First-principles data

- Ti2MoReRh2C3 (P63mc, hexagonal): r²SCAN bulk modulus B0 276 GPa